Within r2SCAN+SOC, the (101) surface of RhSn2 (I4/mcm) (4.2 Å film) is found to have a WF of 4.6 eV.
The point defect Mn_Co in ErCoIn5 (P4/mmm) (1 of 4 replaced) was studied in DFT (PBEsol), where its lattice constant a equals 4.531 Å, its cell length c equals 7.375 Å, its mean dopant–neighbour distance over the 8 closest atoms equals 2.722 Å and its ΔV_atom/V_atom equals 1.199 %.
The point defect Zr_Y in Y2Pd9Te (P4/mmm) (1 of 4 replaced) was studied in HSE06 hybrid DFT (remark: doubtful: it includes the strain energy of another functional's geometry), where its substitution energy E_sub equals 0.2 eV.
Within DFT (PBEsol), the point defect Ni_Si in LaPdGa2Si (C2) (1 of 5 replaced) is found to have an electronic DOS in a window of about ±0.4 eV centered on the Fermi energy of 0.407 states/eV per atom.
Within PBEsol+DMFT, a (110) slab of ScCoPtGa (F-43m) (6.5 Å slab) is found to have a max. long-lived d moment (PM state) of 0.604 μ_B, an instantaneous d-shell moment (maximum over sites) of 1.518 μ_B and an effective mass enhancement of 1.407.
Within HISS, Ta substituting for Zr (next to 3 S and 3 Se) in a sheet of Zr2TiS3Se3 (1 in 6) (remark: doubtful: the run may have ended in a false, metastable or unconverged electronic or spin state) is found to have a VBM depth below vacuum of 6.3 eV.
Within HSE06 hybrid DFT, the point defect Cr_Ge in germanium (P-3m1) (1 of 36 replaced) (remark: doubtful: the moment doesn't fit the electron count, so bands are partly filled on this k-mesh) is found to have a theoretical HOMO-LUMO gap of 0.000 eV, a M_tot per cell of 2.747 μ_B and a maximum local spin moment of 3.448 μ_B.
Within vdW-DF-cx, CrInSe3 (Cmc2_1) is found to have a magnetic moment of 0.6 Bohr magnetons per atom.
As measured, UPt2Sn (P63/mmc) has a band gap of 0 eV (ZrPt2Al type, a metal, no gap). UPt2Sn (P6_3/mmc) was studied in WC, where its theoretical energy gap equals 0.0 eV.
Within HSE06 hybrid DFT, ordered K0.5Na0.5RuO3 (C2/c) (remark: not the ground state) is found to have a theoretical energy gap of 2.2 eV.
Within MS2, the neutral point defect V_Ru (site 2 of 3) in TiRu3P2 (Pmc2_1) (24-atom cell, chemical potentials of the pure elements) (remark: doubtful: it includes the strain energy of another functional's geometry) is found to have a formation energy E_f of 2.2 eV.
Within DFT-LDA, a (110) slab of cobalt phosphosulfide (P2_1/c) (11.3 Å slab) (remark: doubtful: it includes the strain energy of another functional's geometry) is found to have a specific surface energy of 2.1 J m⁻².
Within MACE-MPA-0 (machine-learned potential), BaAg2Al (P63/mmc) (remark: without LO-TO splitting) is found to have a highest phonon wavenumber at q = 0 (without LO–TO splitting) of 218 cm⁻¹.
LiCu3 (R-3m) was studied in SevenNet-l3i5 (machine-learned potential), where its volume per atom equals 12 Å3/atom.
Within rVV10, the neutral point defect V_N in MgScNO (P4/mmm) (32-atom cell, chemical potentials of the pure elements) (remark: doubtful: it includes the strain energy of another functional's geometry) is found to have a formation energy E_f of 4.3 eV.
Within HSE06 hybrid DFT, a neutral O vacancy (site 1 of 5) in SiO2 (Cmc21) (24-atom cell, O-rich) is found to have a formation energy E_f of 5.2 eV.